Simulation summary

pristine (100) surface of TiN, reaction [C4H7O]* + Ru(chd)(CO)3 → [C4H7O]Ru(chd)(CO)2* + CO (Ru(chd)(CO)3 = tricarbonyl(1,3-cyclohexadiene)ruthenium) at a full inhibitor layer of butanal (bound by butanal → C4H7O* + ½ H2; 5.6 per nm²), less one molecule per cell,, 1.78 nm² surface unit cell
functional: r²SCAN+rVV10
remark: not checked against measurements
transition-state energy (relative to the separated reactants): 1.90 eV
reaction energy (from the separated reactants to the adsorbed products): 0.95 eV
reaction energy (from the separated reactants to the separated products): 1.03 eV

H adatom on Pt(111)
functional: PBEsol
remark: the same calculation in r2SCAN+rVV10 missed its lab check on barriers
hopping diffusion barrier in the easiest direction: 0.079 eV